r2SCAN+rVV10 run on lone Ca atom on a substrate-free pristine 1H-MoS2 single layer, adatom at its binding site (remark: this method missed its lab check) finished: distance from the sheet's mid-plane = 3.49 Å
r2SCAN+rVV10 run on one Mo adatom on free-standing graphene with an alternating N,O rim-substituted divacancy (4 substituted sites), saddle-point geometry for through-sheet diffusion finished: distance from the sheet's mid-plane = 0.00 Å, Bader charge of Mo = 1.42 e, shortest Mo-N distance = 2.00 Å, shortest Mo-O distance = 2.05 Å, deformation energy of the sheet = 1.17 eV
r2SCAN+rVV10 run on single Li atom on unsupported 1H-phase MoSe2 monolayer with a pore left by removing one Mo and its full shell of six Se, saddle-point geometry for through-sheet diffusion (remark: the top is a crossing of two electronic states) finished: distance from the sheet's mid-plane = 1.08 Å, Bader charge of Li = 0.90 e, Hirshfeld moment of Li = 0.04 μB, net spin moment = 5 μB, shortest Li-Mo distance = 3.29 Å, deformation energy of the sheet = 0.14 eV
r2SCAN+rVV10 run on one Ni adatom on unsupported graphene with one missing C atom, under 2% biaxial tension, adatom at its binding site (remark: this method missed its lab check) finished: distance from the sheet's mid-plane = 0.91 Å
r2SCAN+rVV10 run on one C atom on free-standing monolayer h-BN with a divacancy, where it lands finished: distance from the sheet's mid-plane = 0.55 Å, Bader charge of C = 0.89 e, magnetic moment in the PAW sphere of C = 0.00 μB, shortest distance from the guest C to the sheet's N = 1.39 Å, largest displacement of an atom of the sheet = 0.41 Å, net spin moment = 0.00 μB
r2SCAN+rVV10 run on one Ti atom on free-standing graphene with a single C vacancy whose 3 rim atoms are replaced by N, at the transition state for passing through finished: distance from the sheet's mid-plane = 0.00 Å, Bader charge of Ti = 1.71 e, Hirshfeld moment of Ti = 0.61 μB, net spin moment = 1 μB, shortest Ti-N distance = 1.82 Å, shortest Ti-C distance = 2.35 Å
r2SCAN+rVV10 run on one Li atom on freestanding graphene containing a 55-77 Stone-Wales defect, saddle-point geometry for through-sheet diffusion finished: distance from the sheet's mid-plane = 0.00 Å, Bader charge of Li = 0.83 e, shortest Li-C distance = 1.64 Å, deformation energy of the sheet = 0.90 eV
r2SCAN+rVV10 run on one Cs atom on free-standing pristine graphene, at the transition state for passing through finished: distance from the sheet's mid-plane = 0.06 Å, Bader charge of Cs = 0.85 e, Hirshfeld moment of Cs = 0.01 μB, net spin moment = 1 μB, shortest Cs-C distance = 2.37 Å, deformation energy of the sheet = 16.96 eV